DFT results

[ωB97M-V//ωB97X-D3(BJ)] gas-phase dissociative electron attachment e⁻ + CoCp(C2H4)2 → Co(C2H4)2 + Cp⁻ (remark: not checked against measurements; the double hybrid and the other functionals disagree; spin-contaminated): thermochemical threshold E_th(0 K) = 0.95 eV
[ωB97M-V//ωB97X-D3(BJ)] gas-phase dissociative electron attachment e⁻ + GeCl(NMe2)2 → GeCl(NMe2)⁻ + NMe2 (remark: not checked against measurements): thermochemical threshold E_th(0 K) = 0.31 eV
[CCSD(T)//ωB97X-D3(BJ)] gas-phase dissociative ionization e⁻ + ZnMe(iPr) → ZnMe + iPr⁺ + 2 e⁻ (remark: not checked against measurements): thermochemical threshold E_th(0 K) = 10.26 eV
[B2GP-PLYP-D3(BJ)//ωB97X-D3(BJ)] gas-phase dissociative ionization e⁻ + SiBr(NMe2)3 → SiBr(NMe2)2 + NMe2⁺ + 2 e⁻ (remark: not checked against measurements; a ground state's spin is unsure; the ion is taken intact, though it has a lower isomer): thermochemical threshold E_th(0 K) = 12.95 eV
[ωB97M-V//ωB97X-D3(BJ)] gas-phase dissociative ionization e⁻ + HfI(NMe2)3 → HfI(NMe2)2⁺ + NMe2 + 2 e⁻ (remark: not checked against measurements): thermochemical threshold E_th(0 K) = 10.24 eV
[B2GP-PLYP-D3(BJ)//ωB97X-D3(BJ)] the gas-phase dissociative electron attachment e⁻ + CH2FCl → CHFCl⁻ + H (remark: not checked against measurements): thermochemical threshold E_th(0 K) = 3.07 eV
[PBE0-D3(BJ)//ωB97X-D3(BJ)] LuCl + O⁺ + 2e⁻ channel in the electron ionization of gas-phase LuOCl (remark: not checked against measurements): thermochemical threshold E_th(0 K) = 19.37 eV
[PBE0-D3(BJ)//ωB97X-D3(BJ)] dissociative electron ionisation of isolated Al(CF₃) (products: Al, CF₃⁺, 2 e⁻) (remark: not checked against measurements): thermochemical threshold E_th(0 K) = 11.93 eV
[PBE0-D3(BJ)//ωB97X-D3(BJ)] gas-phase reaction e + (SiH₃)₂O → SiH₃O⁺ + SiH₃⁻ + e (ion-pair formation, rearranged cation) (remark: not checked against measurements): thermochemical threshold E_th(0 K) = 10.18 eV
[ωB97M-V//ωB97X-D3(BJ)] gas-phase dissociative electron attachment e⁻ + GeCl3(dmp) → GeCl3⁻ + dmp, dmp: 3-dimethylaminopropyl (remark: not checked against measurements): thermochemical threshold E_th(0 K) = -0.46 eV
[ωB97M-V//ωB97X-D3(BJ)] dissociative attachment of a free electron to SnF₂Cl (gas phase, products SnF₂⁻ and Cl) (remark: not checked against measurements): thermochemical threshold E_th(0 K) = 0.50 eV
[CCSD(T)//ωB97X-D3(BJ)] gas-phase ion-pair formation e⁻ + SnH2(py) → SnH(py)⁺ + H⁻ + e⁻, py: pyridine (remark: not checked against measurements): thermochemical threshold E_th(0 K) = 7.67 eV
[CCSD(T)//ωB97X-D3(BJ)] HfCl₃ + F⁻ channel of DEA to gaseous HfFCl₃ (remark: not checked against measurements): thermochemical threshold E_th(0 K) = 3.52 eV
[r2SCAN-D4//ωB97X-D3(BJ)] the gas-phase dissociative ionization e⁻ + Ga(CH2tBu)Cl2 → GaCl2 + CH2tBu⁺ (rearranged) + 2 e⁻ (remark: not checked against measurements): thermochemical threshold E_th(0 K) = 9.36 eV
[ωB97M-V//ωB97X-D3(BJ)] Ru(CO)₃ + F⁺ + 2e⁻ channel in the electron ionization of gas-phase RuF(CO)₃ (remark: not checked against measurements): thermochemical threshold E_th(0 K) = 21.80 eV
[PBE0-D3(BJ)//ωB97X-D3(BJ)] the gas-phase dissociative ionization e⁻ + IrCp(PF3) → Ir(PF3) + Cp⁺ + 2 e⁻ (remark: not checked against measurements; a ground state's spin is unsure): thermochemical threshold E_th(0 K) = 11.53 eV
[PBE0-D3(BJ)//ωB97X-D3(BJ)] SnI₃ + I⁺ + 2e⁻ channel in the electron ionization of gas-phase SnI₄ (remark: not checked against measurements): thermochemical threshold E_th(0 K) = 12.62 eV
[CCSD(T)//ωB97X-D3(BJ)] gas-phase dissociative ionization e⁻ + Sb(vinyl) → Sb + C2H3⁺ + 2 e⁻ (remark: not checked against measurements): thermochemical threshold E_th(0 K) = 11.00 eV
[PBE0-D3(BJ)//ωB97X-D3(BJ)] dissociative attachment of a free electron to AsO₂Br (gas phase, products AsO₂⁻ and Br) (remark: not checked against measurements): thermochemical threshold E_th(0 K) = -1.26 eV
[PBE0-D3(BJ)//ωB97X-D3(BJ)] gas-phase dissociative ionization e⁻ + SnCl2(OMe2) → SnCl(OMe2) + Cl⁺ + 2 e⁻ (remark: not checked against measurements): thermochemical threshold E_th(0 K) = 17.06 eV
[B2GP-PLYP-D3(BJ)//ωB97X-D3(BJ)] electron-impact fragmentation of GeBr₂I gas into the cation GeBr₂⁺ and the atomic anion I⁻ (remark: not checked against measurements): thermochemical threshold E_th(0 K) = 7.60 eV
[CCSD(T)//ωB97X-D3(BJ)] polar dissociation of an isolated W(CO)₂(PH₃) molecule to W(CO)₂⁻ and PH₃⁺ by electron impact (remark: not checked against measurements; some of this molecule's thresholds have a large triples correction): thermochemical threshold E_th(0 K) = 10.10 eV
[r2SCAN-D4//ωB97X-D3(BJ)] gas-phase dissociative electron attachment e⁻ + 2-C5F8 → CF3CFCCCF3 + F⁻, parent molecule: octafluoro-2-pentyne (remark: not checked against measurements): thermochemical threshold E_th(0 K) = 0.87 eV
[PBE0-D3(BJ)//ωB97X-D3(BJ)] the gas-phase dissociative ionization e⁻ + SnH2(NMe3) → SnH(NMe3)⁺ + H + 2 e⁻ (remark: not checked against measurements): thermochemical threshold E_th(0 K) = 8.52 eV